Calculations on the (100) surface of Pb4CdTe5 in C2/m (15.4 Å film) with vdW-DF (remark: doubtful: it includes the strain energy of another functional's geometry) yield a γ_surf of 0.39 J/m².

Calculations on the SrZn2F6(010) surface in C2/m (8.0 Å thin film) with DFT (LDA) yield a γ_surf of 0.68 J/m².

With r²SCAN+SOC, we obtain for the YSc2PtGa3Ge2(010) surface in Amm2 (11.9 Å thin film) (remark: doubtful: it includes the strain energy of another functional's geometry) a γ_surf of 0.87 J/m².

With DFT-r2SCAN, we obtain for the HfTiCu3(100) surface in P4/nmm (6.3 Å thin film) a γ_surf of 2.23 J/m².

With LDA+U, we obtain for the ScTiTaO6(100) surface in P42nm (9.4 Å thin film) (remark: doubtful: it includes the strain energy of another functional's geometry) a γ_surf of 1.42 J/m².

Calculations on the (100) surface of CeNi2As2 in P4/nmm (4.2 Å film) with MACE-MPA-0 (machine-learned potential) yield a γ_surf of 0.84 J/m².

Calculations on the Rb2MnI6(111) surface in Fm-3m (19.2 Å thin film) with PET-OMat-S (machine-learned potential) yield a γ_surf of 0.03 J/m².

With MS0, we obtain for the (010) surface of Al2Si2O7 in P21/c (4.7 Å film) (remark: doubtful: it includes the strain energy of another functional's geometry) a γ_surf of 0.93 J/m².

Calculations on the Ta3Ni2(110) surface in I4/mmm (8.9 Å thin film) with DFT-HSE06 (remark: doubtful: it includes the strain energy of another functional's geometry) yield a γ_surf of 2.64 J/m².

Calculations on the ZrInTe(100) surface in I4/mmm (8.0 Å thin film) with r²SCAN+SOC (remark: doubtful: it includes the strain energy of another functional's geometry) yield a γ_surf of 0.97 J/m².

With r²SCAN+rVV10, we obtain for the (110) surface of WNi2Cu in P4/mmm (3.8 Å film) (remark: doubtful: it includes the strain energy of another functional's geometry) a γ_surf of 2.85 J/m².

Calculations on the RuPS(001) surface in P21/c (8.1 Å thin film) with PET-OMAD-S (machine-learned potential) yield a γ_surf of 1.05 J/m².

Calculations on the YPdBC(100) surface in P4/nmm (7.4 Å thin film) with PET-MAD-S 1.6 (machine-learned potential) yield a γ_surf of 1.81 J/m².

Calculations on the (100) surface of Y2Sc2Ge2N in I4/mmm (6.4 Å film) with DFT-PBEsol yield a γ_surf of 1.60 J/m².

Calculations on the K2CdCl4(100) surface in C2/m (11.5 Å thin film) with DFT-r2SCAN yield a γ_surf of 0.22 J/m².

Calculations on the (100) surface of CoPdSi in P4/nmm (7.0 Å film) with DFT-HSE06 (remark: doubtful: it includes the strain energy of another functional's geometry) yield a γ_surf of 2.10 J/m².

With DFT-PBEsol, we obtain for the BaRh2Sb(10-10) surface in R-3m (3.9 Å thin film) a γ_surf of 1.12 J/m².

With HISS, we obtain for the BiInS3(001) surface in Pnma (19.5 Å thin film) (remark: doubtful: it includes the strain energy of another functional's geometry) a γ_surf of 0.10 J/m².

With HISS+SOC, we obtain for the LiLuSTe(11-20) surface in P3m1 (12.2 Å thin film) (remark: doubtful: it includes the strain energy of another functional's geometry) a γ_surf of 0.59 J/m².

Calculations on the Mo2C(11-20) surface in R-3m (5.9 Å thin film) with PET-OMat-S (machine-learned potential) yield a γ_surf of 2.86 J/m².

Calculations on the BeCdZnTe3(11-20) surface in P3m1 (8.5 Å thin film) with DFT-HSE06 yield a γ_surf of 0.19 J/m².

With SevenNet-l3i5 (machine-learned potential), we obtain for the (110) surface of Mn5Fe2Ni3 in P4/mmm (8.0 Å film) a γ_surf of 1.42 J/m².

With DFT-r2SCAN, we obtain for the (10-10) surface of Cu3Sn2Bi in P63/mmc (10.9 Å film) a γ_surf of 0.62 J/m².

Calculations on the AlBN2(100) surface in P-4m2 (7.0 Å thin film) with LAK (remark: doubtful: it includes the strain energy of another functional's geometry) yield a γ_surf of 2.03 J/m².

Calculations on the (100) surface of La3B4 in Immm (4.8 Å film) with PET-OMAD-S (machine-learned potential) yield a γ_surf of 1.33 J/m².

Calculations on the RhPd5(100) surface in Cmmm (7.7 Å thin film) with DFT-PBEsol yield a γ_surf of 2.03 J/m².

With r²SCAN+D3(BJ)-ATM, we obtain for the (100) surface of Sc5Sb4S in I4/mmm (8.1 Å film) a γ_surf of 1.19 J/m².

Calculations on the (101) surface of Nb5Mo4Ru in P4/mmm (12.5 Å film) with DFT-HSE06 (remark: doubtful: it includes the strain energy of another functional's geometry) yield a γ_surf of 3.23 J/m².

Calculations on the PtAu3(11-20) surface in P-6m2 (8.4 Å thin film) with r²SCAN+SOC (remark: doubtful: it includes the strain energy of another functional's geometry) yield a γ_surf of 1.29 J/m².

Calculations on the Ru2CoNi2Al5(110) surface in P4mm (4.2 Å thin film) with r²SCAN+rVV10 (remark: doubtful: it includes the strain energy of another functional's geometry) yield a γ_surf of 2.52 J/m².

Calculations on the Cs2FeF6(11-20) surface in P-3m1 (9.1 Å thin film) with PET-OMat-S (machine-learned potential) yield a γ_surf of 0.24 J/m².

With HISS, we obtain for the LiGaO2(110) surface in I-42d (9.5 Å thin film) (remark: doubtful: it includes the strain energy of another functional's geometry) a γ_surf of 1.44 J/m².